Calculated properties

At the r2SCAN+rVV10 level, Al2Si4O10(O2) (P-1) shows a ρ_calc of 2.77 g/cm^3, an energy relative to competing phases of 82 meV/atom and a cohesive energy of 6.29 eV atom⁻¹.

At the r2SCAN+U level, Mg6MnO8 (Fm-3m) shows a ρ_calc of 3.73 g/cm^3 and an energy relative to competing phases of -13 meV/atom.

At the r2SCAN+U+rVV10 level, orthorhombic cesium ditungstate (Cs2W2O7) (Cmce) shows a ρ_calc of 5.59 g/cm^3 and an energy relative to competing phases of 65 meV/atom.

According to r2SCAN, triclinic Na2Lu4Si8PN17 (P1) has a ρ_calc of 5.46 g/cm^3, an energy relative to competing phases of 25 meV/atom and a cohesive energy of 5.82 eV atom⁻¹.

At the r2SCAN level, akimotoite (MgSiO3) (R-3) shows a ρ_calc of 3.81 g/cm^3, an energy relative to competing phases of 109 meV/atom and a cohesive energy of 5.94 eV atom⁻¹. Experimentally, it has a density of 3.8 g/cm³ (ilmenite, 298 K).

At the r2SCAN+rVV10 level, triclinic Mg3ZnBe4Te8 (P1) shows a ρ_calc of 4.62 g/cm^3, an energy relative to competing phases of 36 meV/atom and a cohesive energy of 3.32 eV atom⁻¹.

At the r2SCAN+rVV10 level, trigonal SrMg2Se3 (P-3m1) shows a ρ_calc of 4.41 g/cm^3, an energy relative to competing phases of 56 meV/atom and a cohesive energy of 4.00 eV atom⁻¹.

At the r2SCAN+U level, monoclinic NiTi13O28 (C2/m) shows a ρ_calc of 4.32 g/cm^3.

According to PBEsol, orthorhombic CaLaGe3 (Cmcm) has a ρ_calc of 5.59 g/cm^3 and a DOS(E_F) of 0.44 per eV per atom.

At the r2SCAN level, InBO3 (R32) shows a ρ_calc of 5.38 g/cm^3 and a cohesive energy of 5.62 eV atom⁻¹.

According to r2SCAN, KCuTiS3 (Cmcm) has a ρ_calc of 3.40 g/cm^3, an energy relative to competing phases of 17 meV/atom and a cohesive energy of 4.34 eV atom⁻¹.

According to r2SCAN+rVV10, rhombohedral SnBiSbTe (R3m) has a ρ_calc of 7.35 g/cm^3, an energy relative to competing phases of -7 meV/atom and a cohesive energy of 2.98 eV atom⁻¹.